Simulation summary

short-circuited W(110)/Pca2_1-HfO2(001)/W(110) heterostructure, 8 cation planes thick, electrodes of bcc tungsten strained to match the film, sharp single-domain model, polarization counted from cubic fluorite, 1/2 O removed and 1/2 N added for every outermost cation at the top interface, polarized toward the top interface by RPBE on r²SCAN+rVV10 geometries (remark: not checked against measurements; includes any change in the interface's reconstruction) => energy change from the stoichiometric interface (relative to O2 and N2 at 0 K, uncorrected) 2.25 eV per O replaced
clean Si(001)-(2×1) apart from the reaction site, reaction SiH2* → Si* + H2(g) (elimination from an adsorbed fragment; the group's H leaves with one of its own H atoms) bridging the two atoms of one dimer (Si and Si), periodic surface cell, 2.36 nm² by RPBE//r²SCAN+rVV10 (remark: not checked against measurements; a higher saddle may lie on the way) => Ea, largest rise from a local minimum to a saddle point 1.59 eV, reverse reaction barrier, largest minimum-to-saddle-point rise 0.25 eV
exchange reaction Hf(CH3)Cl3(g) + Al(CH3)3(g) → Hf(CH3)2Cl2(g) + Al(CH3)2Cl(g) by ωB97M-V//ωB97X-D3(BJ) (remark: not checked against measurements) => H(products) − H(reactants) at 298 K 23.3 kJ mol⁻¹, ΔrG(100 °C, 1 bar) 17.1 kJ mol⁻¹, ΔrG(200 °C, 1 bar) 15.3 kJ mol⁻¹, ΔrG(300 °C, 1 bar) 13.5 kJ mol⁻¹, ΔrG(400 °C, 1 bar) 11.7 kJ mol⁻¹
4H-SiC (P63mc), Si on C's site next to vanadium (V, which isn't a vacancy) on Si's site, 4H polytype, charge -1, spin 1, on the quasi-cubic site of C and the quasi-cubic site of Si, about C3v symmetry, nucleus: Si with 4 C at 1.89 to 1.91 Å, 4.33 Å from the atom with the most spin by HSE06 (remark: the isotropic part lacks core polarization) => ²⁹Si principal hyperfine coupling constant (smallest in magnitude) 1.96 MHz, middle principal silicon-29 HFC value by magnitude 1.96 MHz, largest-magnitude principal value of the ²⁹Si hyperfine tensor 2.29 MHz
hydroxylated monoclinic ZrO2(-111) surface (4.5 bridging OH/nm²), N atom (bonded to 3 Si, and to Zr of the surface) of intact adsorbed trisilylamine, surface coverage 0.75 nm⁻² by HSE06 ΔSCF on r²SCAN+rVV10 geometries (remark: its lab check passed, but had no case like this) => N 1s core ionization energy (relative to the vacuum level of the surface with no adsorbate, calibrated using one experimental peak) 402.12 eV
CH3N(CH3)CH2CH2N adsorbed on the Co/Si termination of CoSi2(110) by rev-vdW-DF2 (remark: this method missed its lab check) => formation energy taking CH4(g), NH3(g) and H2(g) as reference states 2.32 eV
unmodified silver (111), ordered monolayer of the phosphonic acid C12H24F3O3P (R-PO(OH)2 → RPO3H* + ½ H2, R = 12,12,12-trifluorododecyl), 4.63 molecules/nm², 1 per cell by rev-vdW-DF2 (remark: this kind of calculation missed its lab check; such tilts were far too large) => chain tilt θt away from the perpendicular to the surface 37 °
wurtzite indium nitride (P6_3mc, no. 186), gold on the indium site (Au_In), μ_Au − μ_Au(elemental) = -0.94 eV, μ_In − μ_In(elemental) = 0 eV by r²SCAN with HSE06 band edges (remark: an unsure finite-size correction; not checked against measurements) => E_f(q = +2, EF = E_VBM) 4.52 eV, E_f(q = +1, EF = E_VBM) 4.92 eV, formation energy with the Fermi level at midgap 5.20 eV
clean Si0.25Ge0.75(001)-(2×1) surface, band of the Si-H stretch of SiH2 bonded to C and Si (2 modes per cell) at the reacting site after the step SiH3CH3(g) → SiH2CH3* + H* (at the two atoms of one dimer (bare Si and bare Si)), supercell cross-section 2.5 nm² by r²SCAN+rVV10 (remark: the product may have lower forms) => lowest harmonic normal-mode frequency within the band 2167 cm-1, highest harmonic frequency in the band 2193 cm-1, harmonic wavenumber for polarization perpendicular to the surface 2193 cm-1, IR frequency in the harmonic approximation, with the E-field along the surface 2174 cm-1
Mg diffusion in the Σ9 symmetric tilt grain boundary of fcc Al with (221) boundary plane and [1-10] tilt axis by RPBE (remark: the same calculation in r2SCAN missed its lab check; may depend on the cell's width) => vacancy-mediated migration barrier of substitutional Mg on Al sites along [1-10], as an Mg–vacancy pair 0.58 eV
gas-phase dissociation VCp(OH)⁺ → VCp⁺ + OH by ωB97M-V//ωB97X-D3(BJ) (remark: not checked against measurements) => D(0 K) 4.10 eV
surface of dried amorphous SiO2, with exposed Si atoms under strain and 1.4 free OH per square nanometre, surface Si atom (bonded to 4 O, and to C of the adsorbate; 1.4 Å below the adsorbate-free surface's top heavy atom) beside intact adsorbed HfCp2Me2, surface coverage 0.69 nm⁻² by r²SCAN+rVV10 (remark: one small patch, and a learned potential made the glass; the surface is metastable, as it has a lower form; partly dissociated, with a bond stretched by over 18%; at best metastable, as a reacted form is lower) => minimum bond distance r_min(Si–O) 1.70 Å, maximum Si–O bond length 1.79 Å, Si–C bond length to the adsorbate 1.93 Å
organosilicate glass (SiCOH) with CH2 as a quarter of its bridges (modelled as Si32C16O48H32), reaction Si-C + CH3OH → Si-OCH3 + H-C of one molecule with one Si-C bond, at one 1.86 Å bond picked for a low transition state, with the attacked Si bonded to 3 O and 1 C, and the leaving C to 2 H and 2 Si at angles of 108°, 111° and 114° to the bond, at the transition state by r²SCAN+rVV10 (remark: the glass is a bond-switching model) => wavenumber of the imaginary mode with the remaining glass immobilised 1038 cm-1, separation between the Si under attack and the departing C 2.31 Å, internuclear distance r between the attacked silicon and the oxygen of the attacking molecule 1.84 Å, separation between the incoming molecule's O and the transferred H 1.20 Å, distance between the leaving C and the transferred H 1.37 Å
Ru diffusion along the coincidence interface between Cu (111) and the (0001) face of β-Si3N4, 9:1 surface unit cells, twist angle 0°, in-plane strain in Si3N4 of -0.3% and -0.3% by PBEsol (remark: the same calculation in r2SCAN missed its lab check; an idealized interface) => segregation energy from the Cu lattice interior, most stable bulk site as reference (negative = stable segregation) -0.42 eV
wurtzite ZnS doped with 8.33% Ca on the cation sites, σ = 0, monodomain, single SQS configuration, Zn44Ca4S48 by HSE06 (remark: not checked against measurements) => d33 6.4 pm/V, d31 -2.8 pm/V, d15 -4.3 pm/V, effective thin-film piezoelectric constant d33,f, clamped in plane, along c 4.00 pm/V
amorphous In-Ga oxide (In:Ga = 2:1), O atom (bonded to 1 In and 2 Ga; 3.36 Å from the defect) at an O vacancy holding one H (charge -1; as H on metal; the missing O was bonded to 1 In and 2 Ga; nearest metals Ga at 1.7 Å, Ga at 1.9 Å, In at 1.9 Å, In at 3.2 Å and In at 3.3 Å) by LAK on r²SCAN geometries (remark: such values missed their lab check; a learned potential made the glass; it may ionize in a larger cell; metals trap two of the electrons, and in HSE06 such forms are almost never as stable as charge +1) => ¹⁷O quadrupole coupling C_Q (eQV_zz/h) 5.06 MHz
the reactant complex of the gas-phase protolysis Ti(N(CH3)2)3Cp + CH3OH → Ti(N(CH3)2)3(CH3O) + CpH, singlet by PBE0-D3(BJ)//ωB97X-D3(BJ) (remark: not checked against measurements) => enthalpy minus the summed enthalpies of the isolated reactants, all at 298 K -28.5 kJ mol⁻¹
rutile SnO2 (P42/mnm), N on O's site next to Sb on Sn's site, charge 0, Cs symmetry, local vibrational mode: the only one by PBEsol at r²SCAN's lattice (remark: its lab check passed, but had no case like this) => harmonic frequency 848 cm-1
amorphous Ga-Zn oxide (Ga:Zn = 1:2), 84 O atoms, defect-free, quenched sample 6 by r2SCAN (remark: not checked against measurements; a learned potential made the glass) => site-averaged O 1s binding energy shift ΔEB without final-state effects for the 14 atoms with a first coordination shell of 2 Ga and 1 Zn, relative to the overall O average 0.18 eV, site-averaged O 1s binding energy shift ΔEB without final-state effects for the 7 atoms with a first coordination shell of 2 Ga and 2 Zn, relative to the overall O average 0.15 eV, site-averaged O 1s binding energy shift ΔEB without final-state effects for the 26 atoms with a first coordination shell of 1 Ga and 2 Zn, relative to the overall O average -0.28 eV, site-averaged O 1s binding energy shift ΔEB without final-state effects for the 23 atoms with a first coordination shell of 1 Ga and 3 Zn, relative to the overall O average 0.21 eV, initial-state ΔBE(O 1s), avg. of the 10 atoms bonded to 4 Zn vs. avg. of all O -0.21 eV
cubic diamond (carbon), ruthenium substitutional (Ru_C), defect charge +1, total spin 1/2, point symmetry close to D2d by PBEsol on HSE06 geometries (remark: another electronic state than HSE06's; not a gapped ground state in this method) => net spin magnetization summed over all C sites 0.69 electrons, net spin magnetization summed over all Ru sites 0.31 electrons
adsorbed NH3 on the ruthenium (0001) surface already bearing 1.9 methylcyclopentadienyl groups per square nanometer, cell cross-section 1.59 nm^2 by rev-vdW-DF2 (remark: this method missed its lab check on clean surfaces) => Ead (negative = bound) -0.84 eV
polar orthorhombic (Pca21) Hf0.5Zr0.5O2, clamped to the polar phase's (011) plane at -2% biaxial strain, in its own lowest orientation, one quasi-random Hf16Zr16O64 cell by r2SCAN (remark: not checked against measurements) => energy above the polar Pca2_1 film 0.0 meV per formula unit
amorphous In-Ga mixed oxide with a molar In-to-Ga ratio of 1:5, In atom (bonded to 6 O; 3.92 Å from the defect) at an O vacancy (charge +2; the missing O was bonded to 3 Ga; nearest metals Ga at 2.1 Å, Ga at 2.3 Å, Ga at 2.7 Å, Ga at 2.7 Å and Ga at 3.8 Å) by HSE06 on r²SCAN geometries (remark: such values missed their lab check, which had only other elements; a learned potential made the glass) => ¹¹⁵In NQCC (C_Q) -217 MHz
rupture of the Hf–N bond of HfF3-NH2 (a molecular model of the oxidised surface of hafnium nitride) by the OH⁻ anion in water, 3 extra explicit H2O, [etchant] = 1 M, hydrolysis pathway by r²SCAN-D4/SMD//B3LYP-D4 (remark: this method missed its lab check; includes the metal's uptake of water; the metal may hold too few waters) => G_rel of the reactant complex (RC) at 25 °C, with the infinitely separated reactants set to zero -196.1 kJ mol⁻¹, activation free energy ΔG‡ for breaking the Hf-N bond at 25 °C (referenced to infinitely separated reactants) -148.7 kJ mol⁻¹, G_rel of the product complex (25 °C, reference: infinitely separated reactants) -192.1 kJ mol⁻¹
surface reaction Al(CH3)2F_ads → Al(CH3)F_ads + CH3_ads on Ni2Al3(10-11), Al termination by harmonic transition-state theory on optB88-vdW//rev-vdW-DF2 (remark: the same calculation in rev-vdW-DF2 missed its lab check on barriers) => log₁₀ of the forward rate constant kf (s⁻¹) at 200 °C 8.8, log₁₀ of the forward rate constant kf (s⁻¹) at 300 °C 9.4, log₁₀ of the forward rate constant kf (s⁻¹) at 400 °C 9.8, log10 of the reverse rate constant in s⁻¹ at 300 °C, per site at unit coverages 8.0, log₁₀ of the surface reaction probability per collision from the gas phase at 300 °C 0.0
V_O–S complex near the a-Al2O3/a-InGaZnO4 interface, at a depth of 0.6 Å in amorphous Al2O3 from interface 1 by HISS (remark: one site in one model; a lower structure may be missing; the passivant doesn't stay bonded at the defect; includes a wider rearrangement of the stack; an unsure charge correction; its depth differs with its charge; not checked against measurements) => sulfur binding energy (positive when bound, relative to the free atom) for EF at the top of the valence band of amorphous InGaZnO4 8.72 eV
10.9 S-for-O substitutions per nm² on initially bare anatase TiO2(001), 1.28 nm^2 surface supercell by r²SCAN+rVV10 (remark: a rebuilt layer, which a real surface needn't reach; the starting surface has a lower form) => q_S from Bader charge analysis, averaged over added S with 2 Ti in the first coordination shell -0.88 e, average S–Ti bond length of added S bonded to 2 Ti 2.306 Å
reaction Al(CH3CH(CH2)CH3)2* → Al(CH3CH(CH2)CH3)* + CH3CH(CH2)CH3* on Al/Cu-terminated θ-CuAl2(101) by optB88-vdW//rev-vdW-DF2 (remark: the same calculation in rev-vdW-DF2 missed its lab check) => activation energy from the adsorbed reactant 0.59 eV
gaseous CoI(CO)2, name: dicarbonyliodocobalt by G0W0@ωB97X-D3(BJ)//ωB97X-D3(BJ) (remark: not checked against measurements) => ionisation energy of occupied level 19, counted from the highest, degenerate levels grouped 36.3 eV
Si dangling bond backed by N_2O, with added S, in the interface region of Si4O5N2 on a Si(001) substrate, at a depth of 1.9 Å in amorphous Si4O5N2 from interface 1 by HSE06 (remark: one site in one model; the site was built around H, so may be tight; a lower structure may be missing; not checked against measurements) => passivation reaction energy (negative if exothermic) exchanging atoms with orthorhombic S8 (Fermi level at mid-gap of Si) -0.10 eV, ΔEr of passivation by H2S releasing H2 (ΔEr < 0 exothermic), EF = midgap of Si 0.33 eV
reaction TiCpCl3* + H* → TiCpCl2* + HCl* on Si-terminated C54-TiSi2(111) precovered with 13.9 H per nm², cell cross-section 1.36 nm^2 by harmonic transition-state theory on optB88-vdW//rev-vdW-DF2 (remark: the same calculation in rev-vdW-DF2 missed its lab check on clean surfaces' barriers; the surface itself rearranges; may include a further rebuilding of the surface; may be too fast, as any rise to the separated fragments isn't counted) => log10 of the forward rate constant in site⁻¹ s⁻¹ at 200 °C and unit coverages -2.8, log10 of the forward rate constant in site⁻¹ s⁻¹ at 300 °C and unit coverages 0.0, log10 of the forward rate constant in site⁻¹ s⁻¹ at 400 °C and unit coverages 2.0
cubic Ir (iridium) (Fm-3m, no. 225), brittle cleavage along a (111) sheet of W solutes occupying Ir lattice sites, 3.91 W atoms/nm² (1 per 4 primitive surface cells), charge-neutral supercell, cleaved between atomic layers 2.22 Å apart by PBEsol on rescaled r²SCAN geometries (remark: the same calculation in r2SCAN missed its lab check) => change in relaxed work of separation per W atom (bulk-to-surface segregation energy, negative if embrittling) 0.44 eV, relative change in relaxed work of separation with respect to the pure crystal 5.2 %